{"formula": "TaTi2C", "sg": "P63/mmc", "xc": "WC", "remark": "doubtful: it includes the strain energy of another functional's geometry", "ΔHf [eV/atom]": -0.5}
{"formula": "Cs2PbClI5", "sg": "I4mm", "xc": "PET-OMat-S (machine-learned potential)", "ΔHf [eV/atom]": -1.1}
{"formula": "MgY2B6", "sg": "P6/mmm", "xc": "hybrid DFT (HSE06)", "ΔHf [eV/atom]": -0.4}
{"formula": "CrIr3", "sg": "Pm-3m", "case": "(110) in-plane biaxial strain of -1.5%", "xc": "PET-OMat-S (machine-learned potential)", "cell volume per atom [A^3/atom]": 14}
{"formula": "InAlO3", "sg": "R3m", "case": "at a pressure of 3 GPa", "xc": "DFT (r2SCAN)", "remark": "without LO-TO splitting", "top zone-centre optical mode [cm^-1]": 683}
{"formula": "ordered Lu2CS0.5Se0.5", "sg": "P-6m2", "xc": "rVV10", "density of electronic states g(E) within roughly 0.2 eV on either side of the Fermi level [states/eV per atom]": 0.057}
{"formula": "Cu2HfAs2", "sg": "P-3m1", "xc": "DFT (r2SCAN)", "ΔHf [eV/atom]": -0.5}
{"formula": "NaGaGeBrCl5", "sg": "P1", "xc": "DFT (PBEsol)", "remark": "without LO-TO splitting", "top zone-centre optical mode [cm^-1]": 271}